Simulation summary

## melt-quenched amorphous InGaZnO₄ (quench rate 3 K/ps), H atom (of a hydroxyl; nearest O at 0.967 and 2.08 Å; its O has Zn at 2.00 Å (which has 3 O), In at 2.08 Å (6 O)) at interstitial H (charge -1; as a hydroxyl; nearest metals Zn at 2.5 Å, In at 2.5 Å, Zn at 2.5 Å, In at 2.6 Å and Zn at 2.6 Å)
HSE06 on r2SCAN geometries results
remark: such values missed their lab check, which had only other elements; a learned potential made the glass; it may ionize in a larger cell; metals trap two of the electrons, and in HSE06 such forms are almost never as stable as charge +1; includes a lasting rearrangement of the glass
quadrupole coupling C_Q of ²H: 0.290 MHz
field-gradient asymmetry η: 0.08

## pristine TiN(100), surface Ti atom (bonded to 5 N, and to O of the adsorbate; level with the adsorbate-free surface's top heavy atom) beside the adsorbed product of the step CoCp(CO)2 → Co(C5H5)(CO)* + CO*, θ = 0.86 nm⁻²
RPBE ΔSCF on r2SCAN+rVV10 geometries results
remark: its lab check passed, but had no case like this; the product may have lower forms
core-level Ti 2p3/2 binding-energy shift (relative to the substrate's own line): 0.26 eV

## tetragonal HfO₂:Ba,W (P42/nmc, 6.25% Ba and 6.25% W relative to all cations), fully relaxed Hf₂₈Ba₂W₂O₆₄ supercell, one special quasi-random structure
HSE06 results
remark: the same calculation in r2SCAN+rVV10 missed its lab check; the tetragonal cell is distorted, and is tetragonal only on average
mean static permittivity (at fixed strain): 32.5
lowest principal static permittivity (at fixed strain): 22.5
middle principal static permittivity (at fixed strain): 36.2
highest principal static permittivity (at fixed strain): 38.9

## Al3 Ni2 (P-3m1, trigonal), vacancy-mediated Cd diffusion, Al-site substitutional–vacancy pair, vacancy also on the Al site
optB86b-vdW on r2SCAN geometries results
remark: the same calculation in r2SCAN missed its lab check; an upper bound
activation energy of diffusion at a fixed vacancy concentration: 0.59 eV

## H/Ge(100)-(2×1) with H-Ge-Ge-H dimers, etch step H(g) → H (on the site's neighbour Ge), with the surface's Ge-Ge parted (the first reaction of H• near the Ge-Ge back bond of (*Ge)2GeH2; once the site has reacted with 1 H2), A_cell = 1.28 nm²
r2SCAN+rVV10 results
remark: its k-points omit Γ, so the gap may be too wide
highest occupied level of the slab (before the step, relative to vacuum): -4.93 eV
lowest unoccupied level of the slab (before the step, relative to vacuum): -3.45 eV

## Si dangling bond back-bonded to three N atoms near the Si₃N₄/GaN(1-100) interface, at a depth of 4.5 Å in amorphous Si₃N₄ from interface 1
HSE06 results
remark: one site in one model; one charge is only metastable; this method missed its lab check
transition level above valence band of GaN (+1/0): 3.24 eV
transition level above valence band of GaN (+1/-1): 3.22 eV

## dissociation of adsorbed AlH₂Cl into AlHCl* and H* on Al-terminated ZrAl₃(110) (D0₂₃ structure)
rev-vdW-DF2 results
Al-H distance in the transition state (breaking bond): 3.00 Å
magnitude of the transition state's imaginary frequency (rigid slab): 273 cm-1
net Bader charge on the adsorbate in the transition state: -1.38 e
zero-point correction to the forward barrier: -0.06 eV

## bare (110)-oriented tantalum surface, Cl atom (bonded to 3 Ta of the surface; one of 4 alike) of reacted MoCl5 (split into Mo (on Ta) and 5 × Cl (on Ta)), θ = 0.81 nm⁻²
r2SCAN ΔSCF on r2SCAN+rVV10 geometries results
remark: its lab check passed, but had no case like this; other products may be lower
core-level Cl 2p3/2 binding energy (from the Fermi level, calibrated to one measured line): 199.59 eV

## Si–C bond cleavage by H₃PO₄ in the low-k organosilicate cluster model Si(OSiH₃)₂(OH)-CH₃ in aqueous solution, 3 further explicit waters, etchant at 1 mol/L, a second alternative to the lowest path found, dissociative path
LC-ωPBE-D3(BJ)/SMD//B3LYP-D4 results
remark: this method missed its lab check; rough, as a constrained structure stands in for a saddle
Gibbs energy barrier at 25 °C (largest rise from the reactants or any minimum reached first): 194.7 kJ/mol

## amorphous SiO2 with 4.1 F per nm², etch step (*O)3SiF + FNO(g) → (*O)2SiF2 + *ONO (FNO breaking the Si-O back bond), at the Si that starts bonded to F at 1.56, O at 1.61, O at 1.62 and O at 1.64 Å, whose 1.64 Å bond breaks, 1.45 nm² cell
RPBE//r2SCAN+rVV10 results
remark: r2SCAN+rVV10 missed its lab check on barriers; a lower path may exist; one patch of a glass that a learned potential made; one site of one small amorphous model; the surface is metastable, as it has a lower form
activation barrier (from the adsorbed state): 0.53 eV
transition-state energy (relative to the separated reactants): 0.97 eV
reverse barrier: 2.05 eV
overall barrier (largest rise from any state to a later one): 0.97 eV

## shorted capacitor of wurtzite Al0.67Sc0.33N (0001) on Al(111) and under Ru(0001), 8 cation planes thick, ordered alloy with zigzag chains of the rarer cation, fcc Al and hcp Ru strained to fit the film, abrupt single-domain model, polarized toward the top interface, at the interface that the polarization points away from
r2SCAN+rVV10 results
remark: not checked against measurements; an electrode reconstructed
areal density of contacts from the film's N to the electrode's Al: 10.9 per nm²
shortest length of contacts from the film's N to the electrode's Al: 1.92 Å
mean length of contacts from the film's N to the electrode's Al: 1.94 Å
areal density of contacts from the film's Sc to the electrode's Al: 14.5 per nm²
shortest length of contacts from the film's Sc to the electrode's Al: 2.97 Å
mean length of contacts from the film's Sc to the electrode's Al: 3.26 Å

## diffusion of the pair of substitutional Si and a vacancy on Al sites along the Σ5 (210)[001] symmetric tilt grain boundary in L12 Al3Sc
r²SCAN results
remark: not checked against measurements
migration barrier (along [001]): 1.24 eV
migration barrier (along [1-20]): 1.24 eV
migration barrier in the easiest direction minus the bulk's: 0.07 eV
migration barrier in the easiest direction minus the bulk's, plus the segregation energy: -1.22 eV

## ZnSe (F-43m) with a substitutional nitrogen concentration of 1.4×10²¹ cm⁻³ (6.25% of the selenium sublattice), periodic dopant array, charge state q = 0, cell fixed to the undoped r2SCAN lattice, local symmetry -43m
r²SCAN results
remark: not checked against measurements
mean nearest-neighbor distance of N: 1.978 Å
displacement of N from the lattice site: 0.00 Å
mean nearest-neighbor distance of the replaced atom in the undoped host: 2.454 Å

## hydroxylated wurtzite ZnO(0001), with 5.6 bridging OH per nm², C atom (in C8H21N2Sn; bonded to 3 H and C; one of 3 alike) of the adsorbed product of the step O-H* + Sn(tBu)(NMe2)3 → O-Sn(tBu)(NMe2)2* + HNMe2, coverage 0.92 per nm²
PBEsol ΔSCF on r2SCAN+rVV10 geometries results
remark: not checked against measurements; the slab has an unscreened polarization field; the product may have lower forms
core-level C 1s binding-energy shift (relative to C bonded to 3 H and C in gaseous Sn(tBu)(NMe2)3): -1.94 eV

## the reaction Ni(tmeda)Cl2* + AlH3* → Ni(tmeda)Cl* + AlH3Cl* on Al-terminated NiAl(100), tmeda: tetramethylethylenediamine
harmonic transition-state theory on optB88-vdW//rev-vdW-DF2 results
remark: the same calculation in rev-vdW-DF2 missed its lab check on barriers
log10 of the forward rate constant in s⁻¹ (200 °C, per site at unit coverages): 7.7
log10 of the forward rate constant in s⁻¹ (300 °C, per site at unit coverages): 8.7
log10 of the forward rate constant in s⁻¹ (400 °C, per site at unit coverages): 9.4
log10 of the backward rate constant in s⁻¹ (300 °C, per site at unit coverages): 7.1

## alpha-Al2O3 (R-3c), Re on Al's site, net spin 3 μB at charge +1 and 2 μB at charge 0
r²SCAN results
remark: such values missed their lab check
relaxation energy (charge +1, from the geometry of charge 0): 1.07 eV
Huang Rhys factor (charge +1, from the geometry of charge 0): 12
effective phonon energy (charge +1, along the +1/0 configuration coordinate): 77 meV
relaxation energy (charge 0, from the geometry of charge +1): 1.05 eV
Huang Rhys factor (charge 0, from the geometry of charge +1): 12
effective phonon energy (charge 0, along the +1/0 configuration coordinate): 75 meV

## pristine GaN(10-10), surface Ga atom (bonded to 3 N, and to C of the adsorbate; 0.2 Å above the adsorbate-free surface's top heavy atom) beside reacted SiHMe3 (split into C2H7Si (on N) and CH3 (on Ga)), θ = 1.01 nm⁻²
HSE06 ΔSCF on r2SCAN+rVV10 geometries results
remark: its lab check passed, but had no case like this; its calibration, in a metal, may not carry over; other products may be lower
core-level Ga 2p3/2 binding energy (from the vacuum level of the adsorbate-free surface, calibrated to one measured line): 1121.83 eV

## amorphous HfO₂/amorphous SiO₂ stack sandwiched between TiN(001) electrodes with 1.7 additional oxygen atoms/nm², Ti atom (bonded to 5 N at 2.07 to 2.12 Å and 1 O at 2.08 Å; bonded to the added O; 2.2 Å into the electrode from the electrode's outer plane against the amorphous HfO2) at O on N's site (in the electrode's outer plane against the amorphous HfO2) in a stack
PBEsol ΔSCF on r2SCAN geometries results
remark: atoms' shifts narrowly missed their lab check; one small model of the interface; the stack has a lower, rebuilt form
core-level Ti 2p3/2 binding energy (from the Fermi level, calibrated to one measured line): 455.56 eV
core-level Ti 2p binding-energy shift (relative to the mean line inside the electrode without the defect): -0.01 eV
initial-state part of the Ti 2p shift (relative to the mean line inside the electrode without the defect): 0.03 eV
final-state (screening) part of the Ti 2p shift (relative to the mean line inside the electrode without the defect): -0.04 eV

## decomposition of Al(CH₃)₂Cl* to Al(CH₃)Cl* + CH₃* on Cl-covered Al/Rh-terminated RhAl(110) at 5.9 Cl/nm², slab cell with a surface area of 1.01 nm²
harmonic transition-state theory on rev-vdW-DF2 results
remark: this method missed its lab check on clean surfaces' barriers; the barrier may be too high, as the path starts above the reactants' lowest state; the layer rearranges into a higher form than its reference, and a lower one may exist; may be too fast, as any rise to the separated fragments isn't counted
log10 of the reaction probability per collision from the gas (300 °C, if the layer doesn't block it): -0.9

## migration of the S atom from a deeper site toward the Si-terminated (011) surface of IrSi, lattice setting b < a < c, 1.3 × 10¹⁴ S atoms/cm², initial state the most stable site at depth ≤ 2.15 Å, final state the most stable surface site
BEEF-vdW + harmonic transition-state theory on rescaled rev-vdW-DF2 geometries and vibrations results
remark: not checked against measurements; metastable, as a structure with a displaced host atom lies over 1 eV lower; a whole plane shifted sideways, so it may depend on the slab's size; a lower route may have been missed; the saddle leads to a state with a displaced host atom
log10 of the rate constant in s⁻¹ (200 °C): 9.1
log10 of the rate constant in s⁻¹ (300 °C): 9.8
log10 of the rate constant in s⁻¹ (400 °C): 10.3

## Al1 Ga3 P4 (P-43m, cubic), Cu replacing Ga, atomically ordered alloy
HSE06 results
distance from the Cu atom to its nearest neighbour, P (charge 0): 2.28 Å
displacement of the Cu atom from the lattice site (charge 0): 0.10 Å
distance from the Cu atom to its nearest neighbour, P (charge -2): 2.29 Å
displacement of the Cu atom from the lattice site (charge -2): 0.00 Å

## amorphous oxide with a metal composition of In:Ga:Zn = 5:1:3, O atom (bonded to 4 In; 3.99 Å from the defect) at an O vacancy holding one H (charge +1; as H on metal; the missing O was bonded to 3 In and 1 Zn; nearest metals Zn at 1.9 Å, In at 2.1 Å, In at 2.2 Å, In at 2.8 Å and Zn at 3.0 Å)
r²SCAN results
remark: not checked against measurements; a learned potential made the glass; without the cell's charged background, about 0.2 eV higher per unit of positive charge; with the core hole its sign may differ
initial-state O 1s binding-energy shift (relative to its element's mean in the defect-free film): 0.15 eV
initial-state O 1s binding-energy shift (relative to the same atom without the defect): 0.09 eV

## CuAl₂ (copper dialuminide) (I4/mcm, tetragonal), vacancy-mediated Os diffusion, Al-site substitutional–vacancy pair, vacancy also on the Al site
optB86b-vdW on r2SCAN geometries results
remark: the same calculation in r2SCAN missed its lab check
activation energy of diffusion at a fixed vacancy concentration: 0.78 eV

## bare (0001)-oriented cobalt surface, surface Co atom (bonded to 9 Co, and to Cl of the adsorbate; 0.1 Å above the adsorbate-free surface's top heavy atom; one of 3 alike) beside adsorbed atomic Cl, θ = 1.19 nm⁻²
RPBE ΔSCF on r2SCAN+rVV10 geometries results
remark: its calibration, in a metal, may not carry over; about the mean of a spin-split line
core-level Co 2p3/2 binding energy (from the Fermi level, calibrated to one measured line): 778.09 eV